DFT results

Formula; Space group; experiment; Method; Remark; Result
rhombohedral Sr2PdSe; R-3m; -; r2SCANh; -; "calculated direct gap Eg^dir 1.20 eV; calculated band gap including spin-orbit coupling 1.19 eV; ρ 4.92 g/cm³; decomposition energy (negative if stable) 125 meV/atom"
orthorhombic NaBeB3O6; C222_1; -; HSE06; -; calculated direct gap Eg^dir 6.54 eV
tetragonal CaPdO2; P4/mmm; -; HSE06; -; calculated direct gap Eg^dir 1.46 eV
TeSe; P3221; Se0.5Te0.5 (alloy, P3121): optical gap = 0.75 eV (approximate, nominal composition, optical absorption); HSE06+D3; -; "calculated direct gap Eg^dir 0.87 eV; calculated band gap including spin-orbit coupling 0.66 eV; ρ 6.14 g/cm³; decomposition energy (negative if stable) 1 meV/atom"
tetragonal Cu2ZnSiTe4; I-4; Cu2ZnSiTe4 (stannite, I-42m): band gap = 1.47 eV (300 K, direct); r2SCAN+rVV10; -; calculated direct gap Eg^dir 0.91 eV
Li3Ga5N6; Cm; -; HSE06; -; "calculated direct gap Eg^dir 2.81 eV; ρ 5.15 g/cm³"
tetragonal SrLa2Co2ThO8; P4/mmm; -; HSE06; -; "calculated direct gap Eg^dir 3.17 eV; ρ 7.04 g/cm³; decomposition energy (negative if stable) 39 meV/atom"
triclinic Ag7RhC32N24; P1; -; HSE06; -; calculated direct gap Eg^dir 3.68 eV
rhombohedral Cu4Ti3O8; R-3m; -; HSE06; -; calculated direct gap Eg^dir 1.90 eV
monoclinic Ca3Cd2O5; C2/m; -; HSE06; -; calculated direct gap Eg^dir 3.65 eV
As7Cl3; P-3; -; r2SCAN+rVV10; -; calculated direct gap Eg^dir 1.14 eV
trigonal Sm6Ge3Se14; P3; -; HSE06; 4f levels left out; calculated direct gap Eg^dir 1.87 eV
monoclinic BeSiO3; Cc; -; HSE06; -; calculated direct gap Eg^dir 7.53 eV
hexagonal AgRhS2; P6_3/mmc; -; r2SCAN+rVV10; -; calculated direct gap Eg^dir 1.13 eV
rhombohedral Ba2PbB6O12; R-3; -; HSE06; -; "calculated direct gap Eg^dir 5.55 eV; calculated band gap including spin-orbit coupling 4.96 eV"
rhombohedral ThZnAsN; R-3m; -; HSE06; -; "calculated direct gap Eg^dir 1.50 eV; calculated band gap including spin-orbit coupling 1.26 eV"
orthorhombic SnSe2; Fdd2; SnSe2 (CdI2 type, P-3m1): smallest direct gap = 1.62 eV (single crystal, 300 K, forbidden direct transitions, optical absorption edge); HSE06; -; calculated direct gap Eg^dir 2.40 eV
WBSe3; P-3m1; -; HSE06; -; "calculated direct gap Eg^dir 2.11 eV; calculated band gap including spin-orbit coupling 1.63 eV"
tetragonal Be2Si2C3; P-4m2; -; HSE06; -; calculated direct gap Eg^dir 1.10 eV
rhombohedral ordered AcSb0.5As0.5; R-3m; -; HSE06; -; "calculated direct gap Eg^dir 0.58 eV; calculated band gap including spin-orbit coupling 0.00 eV"
BaMg2N2; Pnma; -; HSE06; -; "calculated direct gap Eg^dir 2.90 eV; calculated band gap including spin-orbit coupling 2.89 eV"
tetragonal Zn3Ge7P6; P-4m2; -; HSE06; -; calculated direct gap Eg^dir 0.57 eV
Be5Te4Se; I-4; -; HSEsol; -; "calculated direct gap Eg^dir 3.15 eV; ρ 5.07 g/cm³; decomposition energy (negative if stable) 16 meV/atom"
rhombohedral RbScTe2; R-3m; -; r2SCANh; -; "calculated direct gap Eg^dir 2.25 eV; calculated band gap including spin-orbit coupling 1.41 eV; ρ 4.68 g/cm³; decomposition energy (negative if stable) -45 meV/atom"